Simulation summary

| crystal | symmetry | case | functional | remark | isotropic ²⁷Al hyperfine coupling a [MHz] | axial ²⁷Al hyperfine coupling b (A∥ = a + 2b) [MHz] |
|---|---|---|---|---|---|---|
| wurtzite AlN | P63mc | Tc on Al's site, charge +2, spin 1, about C3v symmetry, nucleus: Al with 4 N at 1.86 to 1.96 Å, 3.18 Å from the atom with the most spin, mean of 6 alike | DD-PBE0 on HSE06 geometries | the isotropic part lacks core polarization | 8.53 | 1.26 |
| α-Al2O3 | - | defect pair of carbon on the aluminum site and zinc on the aluminum site, charge +3, spin 3/2, about C3 symmetry, nucleus: Al with 6 O at 1.81 to 1.98 Å, 1.94 Å from the atom with the most spin, mean of 3 alike | DFT-HSE06 | a state with opposed spins is lower; the ground state is unsure; the isotropic part lacks core polarization | -6.20 | 0.50 |